DFT results

[PBE0-D3(BJ) on r2SCAN+rVV10 geometries] porous organosilicate glass (SiCOH) with two methyl groups to three Si (modelled as Si27C18O45H54), reaction Si-O + HCl → Si-Cl + H-O of one molecule with one Si-O bond, at one 1.61 Å bond picked as typical, with the attacked Si bonded to 4 O, and the leaving O to 2 Si at an angle of 149° to the bond (remark: not checked against measurements; the glass is a bond-switching model): reactant complex energy with respect to the isolated molecule and the empty glass = -0.42 eV
[rev-vdW-DF2 on r2SCAN+rVV10 geometries] hydrogenated silicon nitride glass (SiN:H, H atomic fraction 20%) represented by Si₄₄N₆₂H₂₆, reaction Si-N + NH3 → Si-NH2 + H-N of one molecule with one Si-N bond, at one Si–N bond (1.78 Å) chosen for its low-lying transition state, where the attacked Si has 1 H and 3 N neighbors and the leaving N has 3 Si, at 107° and 120° to the bond (remark: not checked against measurements; the glass is a bond-switching model): reactant complex energy with respect to the isolated molecule and the empty glass = 0.27 eV
[rev-vdW-DF2 on r2SCAN+rVV10 geometries] non-crystalline SiOₓ of composition x = 1.75 (Si₄₀O₇₀ cell), reaction Si-O + H2O → Si-OH + H-O of one molecule with one Si-O bond, attack on Si bonded to 4 O, cleaving one typical 1.62 Å bond to O that bridges 2 Si at 125° (remark: not checked against measurements; the glass is a bond-switching model): reactant complex energy with respect to the isolated molecule and the empty glass = -0.40 eV
[r2SCAN+rVV10] hydrogenated amorphous silicon carbide (SiC:H) with 42% H (modelled as Si40C44H60), reaction Si-C + H2O → Si-OH + H-C of one molecule with one Si-C bond, at one 1.88 Å bond picked as typical, with the attacked Si bonded to 4 C, and the leaving C to 2 H and 2 Si at angles of 107°, 108° and 111° to the bond (remark: not checked against measurements; the glass is a bond-switching model): reactant complex energy with respect to the isolated molecule and the empty glass = -0.44 eV
[rev-vdW-DF2 on r2SCAN+rVV10 geometries] hydrogenated a-SiCN containing 39 atom % H (Si₃₆N₂₂C₂₈H₅₄ supercell), reaction Si-C + CH3OH → Si-OCH3 + H-C of one molecule with one Si-C bond, one representative site, d(Si–C) = 1.87 Å, attacked Si bound to 1 N + 3 C, leaving C to 2 H + 2 Si, ∠Si–C–X = 105°, 113°, 117° (remark: not checked against measurements; the glass is a bond-switching model): reactant complex energy with respect to the isolated molecule and the empty glass = -0.49 eV
[PBE0-D3(BJ) on r2SCAN+rVV10 geometries] Si₂N₂O with an amorphous structure, reaction Si-O + HF → Si-F + H-O of one molecule with one Si-O bond, for one representative 1.61 Å Si–O bond, attacked Si coordinated by 3 O and 1 N, leaving O by 2 Si, Si–O–Si angle 122° (remark: not checked against measurements; a learned potential made the glass): reactant complex energy with respect to the isolated molecule and the empty glass = -0.24 eV
[PBE0-D3(BJ) on r2SCAN+rVV10 geometries] SiO₂ glass with six Si atoms per OH group (represented by Si₃₆O₇₅H₆), reaction Si-O + HF → Si-F + H-O of one molecule with one Si-O bond, attack on Si bonded to 4 O, cleaving one typical 1.61 Å bond to O that bridges 2 Si at 156° (remark: not checked against measurements; the glass is a bond-switching model): reactant complex energy with respect to the isolated molecule and the empty glass = -0.06 eV
[r2SCAN+rVV10] amorphous organosilicate dielectric (SiCOH) with a CH₂ bridge fraction of 0.25 (model composition Si₃₂C₁₆O₄₈H₃₂), reaction Si-C + HF → Si-F + H-C of one molecule with one Si-C bond, 1.86 Å bond selected for a low-energy activated complex, first shell of 2 O and 2 C for the attacked Si, 2 H and 2 Si for the leaving C, Si–C–neighbor angles 105°, 106°, 126° (remark: not checked against measurements; the glass is a bond-switching model): reactant complex energy with respect to the isolated molecule and the empty glass = -0.47 eV
[r2SCAN+rVV10] Al₂O₃ with an amorphous structure, reaction Al-O + H2 → Al-H + H-O of one molecule with one Al-O bond, for one representative 1.79 Å Al–O bond, attacked Al coordinated by 5 O, leaving O by 3 Al, at 121° and 129° to the breaking bond (remark: not checked against measurements; a learned potential made the glass; the search is unsure in glasses with a metal): reactant complex energy with respect to the isolated molecule and the empty glass = 1.01 eV
[rev-vdW-DF2 on r2SCAN+rVV10 geometries] fluorosilicate glass (SiOF) with 7% F (modelled as Si36F8O68), reaction Si-O + HF → Si-F + H-O of one molecule with one Si-O bond, at one 1.63 Å bond picked as typical, with the attacked Si bonded to 4 O, and the leaving O to 2 Si at an angle of 130° to the bond (remark: not checked against measurements; the glass is a bond-switching model): reactant complex energy with respect to the isolated molecule and the empty glass = 0.17 eV
[r2SCAN+rVV10] amorphous SiOCN containing 11 atomic percent hydrogen (modeled as Si₄₀O₄₀N₁₈C₁₀H₁₄), reaction Si-O + NH3 → Si-NH2 + H-O of one molecule with one Si-O bond, attack at Si bearing 2 O and 2 N, leaving O 2-fold coordinated by Si with a 134° bond angle, one 1.65 Å bond chosen for low TS and product energies (remark: not checked against measurements; the glass is a bond-switching model): reactant complex energy with respect to the isolated molecule and the empty glass = -0.65 eV
[r2SCAN on r2SCAN+rVV10 geometries] amorphous MgAl2O4, reaction Mg-O + H2O → Mg-OH + H-O of one molecule with one Mg-O bond, at one 2.08 Å bond picked as typical, with the attacked Mg bonded to 5 O, and the leaving O to 1 Al and 3 Mg at angles of 89°, 109° and 128° to the bond (remark: not checked against measurements; a learned potential made the glass; other bonds change too; the search is unsure in glasses with a metal): reactant complex energy with respect to the isolated molecule and the empty glass = 0.61 eV
[PBE0-D3(BJ) on r2SCAN+rVV10 geometries] amorphous SiO2, reaction Si-O + H2O → Si-OH + H-O of one molecule with one Si-O bond, at one 1.62 Å bond picked as typical, with the attacked Si bonded to 4 O, and the leaving O to 2 Si at an angle of 128° to the bond (remark: not checked against measurements; a learned potential made the glass): reactant complex energy with respect to the isolated molecule and the empty glass = -0.26 eV
[r2SCAN on r2SCAN+rVV10 geometries] Al₂SiO₅ with an amorphous structure, reaction Si-O + NH3 → Si-NH2 + H-O of one molecule with one Si-O bond, for one 1.57 Å bond taken as typical, with O (linking 1 Si and 1 Al at 162°) displaced from the attacked Si (4-fold coordinated by O) (remark: not checked against measurements; a learned potential made the glass; other bonds change too; the search is unsure in glasses with a metal): reactant complex energy with respect to the isolated molecule and the empty glass = -1.51 eV
[r2SCAN on r2SCAN+rVV10 geometries] Hf₂Si₂O₅N₂ with an amorphous structure, reaction Si-O + H2O → Si-OH + H-O of one molecule with one Si-O bond, attack at Si bearing 3 O and 1 N, leaving O 2-fold coordinated by Si with a 132° bond angle, one 1.62 Å bond chosen for low TS and product energies (remark: not checked against measurements; a learned potential made the glass; other bonds change too; the search is unsure in glasses with a metal; includes a lasting rearrangement of the glass): reactant complex energy with respect to the isolated molecule and the empty glass = -1.25 eV
[r2SCAN on r2SCAN+rVV10 geometries] MgSiO₃ with an amorphous structure, reaction Si-O + NH3 → Si-NH2 + H-O of one molecule with one Si-O bond, one representative 1.61 Å bond forming angles of 82°, 99° and 113° at O, with 4 O ligands on the attacked Si and 1 Si and 3 Mg on the leaving O (remark: not checked against measurements; a learned potential made the glass; other bonds change too; the search is unsure in glasses with a metal): reactant complex energy with respect to the isolated molecule and the empty glass = 1.09 eV
[r2SCAN on r2SCAN+rVV10 geometries] Ta₂O₅ with an amorphous structure, reaction Ta-O + H2 → Ta-H + H-O of one molecule with one Ta-O bond, for one representative 2.05 Å Ta–O bond, attacked Ta coordinated by 6 O, leaving O by 3 Ta, at 108° and 124° to the breaking bond (remark: not checked against measurements; a learned potential made the glass; the search is unsure in glasses with a metal): reactant complex energy with respect to the isolated molecule and the empty glass = 0.67 eV
[PBE0-D3(BJ) on r2SCAN+rVV10 geometries] PSG with a cation fraction P/(P + Si) of 1/9 (model Si₃₂P₄O₇₄), reaction P=O + HF → P(F)-OH of one molecule with one P=O bond, for one 1.45 Å P=O bond chosen for a low-energy transition state, attacked P bonded to 4 O, double-bonded O to 1 P (remark: not checked against measurements; the glass is a bond-switching model): reactant complex energy with respect to the isolated molecule and the empty glass = -0.47 eV
[PBE0-D3(BJ) on r2SCAN+rVV10 geometries] BPSG oxide with atomic ratios B/Si = 3/14 and P/Si = 2/14 (simulation cell Si₂₈B₆P₄O₇₅), reaction P-O + HF → P-F + H-O of one molecule with one P-O bond, for one 1.56 Å P–O bond chosen for a low-energy transition state, attacked P bonded to 4 O, leaving O bonded to 1 P and 1 Si with a bond angle of 147° (remark: not checked against measurements; the glass is a bond-switching model): reactant complex energy with respect to the isolated molecule and the empty glass = -0.26 eV
[r2SCAN+rVV10] SrTiO₃ with an amorphous structure, reaction Sr-O + H2O → Sr-OH + H-O of one molecule with one Sr-O bond, one Sr–O bond (2.76 Å, chosen for a low saddle-point energy), Sr under attack 7-fold coordinated by O, leaving O shared by 2 Ti and 2 Sr at 93°, 95° and 135° to the bond (remark: not checked against measurements; a learned potential made the glass; other bonds change too; the search is unsure in glasses with a metal): reactant complex energy with respect to the isolated molecule and the empty glass = -0.98 eV
[r2SCAN+rVV10] non-crystalline SiOₓ of composition x = 1.5 (Si₄₄O₆₆ cell), reaction Si-O + H2O → Si-OH + H-O of one molecule with one Si-O bond, for one 1.64 Å bond between the attacked Si (bound to 3 O, 1 Si) and the leaving O (bound to 2 Si, bond angle 141°), selected for a low-energy transition state (remark: not checked against measurements; the glass is a bond-switching model): reactant complex energy with respect to the isolated molecule and the empty glass = -0.47 eV
[rev-vdW-DF2 on r2SCAN+rVV10 geometries] Si₂₂C₂₂O₃₃H₆₆ supercell representing low-k OSG (SiCOH) with one terminal methyl per Si, reaction Si-CH3 + H2 → Si-H + CH4 of one molecule with one Si-CH3 bond, 1.86 Å bond selected for a low-energy activated complex, first shell of 2 O and 2 C for the attacked Si, 3 H and 1 Si for the leaving C, Si–C–neighbor angles 110°, 111°, 112° (remark: not checked against measurements; the glass is a bond-switching model): reactant complex energy with respect to the isolated molecule and the empty glass = -0.07 eV
[PBE0-D3(BJ) on r2SCAN+rVV10 geometries] H-free a-SiO_xC_y with 9 at.% C (cell composition Si₄₂C₁₀O₆₄), reaction Si-O + NH3 → Si-NH2 + H-O of one molecule with one Si-O bond, attack at Si bearing 3 O and 1 C, leaving O 2-fold coordinated by Si with a 125° bond angle, one 1.68 Å bond chosen for low TS and product energies (remark: not checked against measurements; the glass is a bond-switching model): reactant complex energy with respect to the isolated molecule and the empty glass = -0.88 eV
[r2SCAN on r2SCAN+rVV10 geometries] amorphous SiBCN containing 8 atomic percent hydrogen (modeled as Si₂₈B₂₄N₅₄C₈H₁₀), reaction Si-C + NH3 → Si-NH2 + H-C of one molecule with one Si-C bond, one representative site, d(Si–C) = 1.82 Å, attacked Si bound to 3 N + 1 C, leaving C to 2 B + 2 Si, ∠Si–C–X = 104°, 111°, 119° (remark: not checked against measurements; the glass is a bond-switching model; other bonds change too; this glass's gap and easiest reactions may be those of defects): reactant complex energy with respect to the isolated molecule and the empty glass = 8.63 eV
[r2SCAN on r2SCAN+rVV10 geometries] HfO₂ with an amorphous structure, reaction Hf-O + H2 → Hf-H + H-O of one molecule with one Hf-O bond, one scissile bond of 1.92 Å selected for a low-lying transition state, with 7 O around the target Hf and 2 Hf around the leaving O, whose other bond is at 113° to it (remark: not checked against measurements; a learned potential made the glass; the search is unsure in glasses with a metal): reactant complex energy with respect to the isolated molecule and the empty glass = 0.09 eV
[rev-vdW-DF2 on r2SCAN+rVV10 geometries] CaMgSi₂O₆ with an amorphous structure, reaction Mg-O + H2O → Mg-OH + H-O of one molecule with one Mg-O bond, at one 1.91 Å bond picked as typical, with the attacked Mg bonded to 4 O, and the leaving O to 1 Si, 1 Mg and 1 Ca at angles of 98° and 142° to the bond (remark: not checked against measurements; a learned potential made the glass; other bonds change too; the search is unsure in glasses with a metal): reactant complex energy with respect to the isolated molecule and the empty glass = 0.28 eV
[r2SCAN+rVV10] Si-rich hydrogenated amorphous silicon nitride (a-SiN:H, 13 at.% H, Si₅₂N₅₆H₁₆ supercell), reaction Si-Si + H2O → Si-OH + H-Si of one molecule with one Si-Si bond, at one 2.37 Å bond picked for a low product, with the attacked Si bonded to 3 N and 1 Si, and the leaving Si to 3 N and 1 Si at angles of 98°, 98° and 117° to the bond (remark: not checked against measurements; the glass is a bond-switching model): reactant complex energy with respect to the isolated molecule and the empty glass = 0.43 eV
[r2SCAN on r2SCAN+rVV10 geometries] organosilicate glass (SiCOH) with one methyl group to three Si (modelled as Si30C10O55H30), reaction Si-O + NH3 → Si-NH2 + H-O of one molecule with one Si-O bond, at one 1.63 Å bond picked for a low transition state, with the attacked Si bonded to 4 O, and the leaving O to 2 Si at an angle of 126° to the bond (remark: not checked against measurements; the glass is a bond-switching model): reactant complex energy with respect to the isolated molecule and the empty glass = -0.26 eV
[rev-vdW-DF2 on r2SCAN+rVV10 geometries] ZrO₂ with an amorphous structure, reaction Zr-O + H2 → Zr-H + H-O of one molecule with one Zr-O bond, one scissile bond of 2.16 Å chosen for a low-energy product, 6 O around the attacked Zr, 3 Zr around the leaving O at 101° and 102° to the scissile bond (remark: not checked against measurements; a learned potential made the glass; other bonds change too; the search is unsure in glasses with a metal; includes a lasting rearrangement of the glass): reactant complex energy with respect to the isolated molecule and the empty glass = 1.11 eV
[r2SCAN+rVV10] TiO₂ with an amorphous structure, reaction Ti-O + NH3 → Ti-NH2 + H-O of one molecule with one Ti-O bond, breaking one 1.92 Å bond, chosen for its low saddle-point energy, between an attacked Ti with 5 O ligands and a leaving O linking 3 Ti at 105° and 114° to the bond (remark: not checked against measurements; a learned potential made the glass; other bonds change too; the search is unsure in glasses with a metal): reactant complex energy with respect to the isolated molecule and the empty glass = -0.60 eV
[PBE0-D3(BJ) on r2SCAN+rVV10 geometries] Si₄O₅N₂ with an amorphous structure, reaction Si-O + H2O → Si-OH + H-O of one molecule with one Si-O bond, one 1.67 Å bond chosen for a low-energy final state, first coordination shell 3 O + 1 N around the attacked Si and 2 Si around the leaving O, whose bond angle is 91° (remark: not checked against measurements; a learned potential made the glass): reactant complex energy with respect to the isolated molecule and the empty glass = -0.59 eV